Crystal	Symmetry	Method	Formation energy from the elements [eV per atom]	experiment
Ag2GaAlS4	I-4	r²SCANh	-0.8	-
Rh3BSb	P-1	r2SCAN	-0.4	-
La24Al7RhO48	Cm	PBEsol	-3.3	-
Pr2NbSbO8	I-4m2	r2SCAN	-2.8	-
SnIrSe	P21	r2SCAN	-0.4	-
LaNi2GeSb	P4/nmm	r2SCAN	-0.8	-
12R-Cs2NaFeF6	-	r²SCAN+U	-3.0	-
BeP2	C2/c	HSE06	-0.4	-
CuIn2Se3I	Cm	r2SCAN	-0.6	-
ordered Hf0.5Zr0.5N	R-3m	r2SCAN	-1.9	-
Zr5Si2Sb2	Cmce	r2SCAN	-0.9	-
ZnAl2O4 spinel	Fd-3m	HSE06	-2.8	formation enthalpy = -2067 kJ/mol (cubic)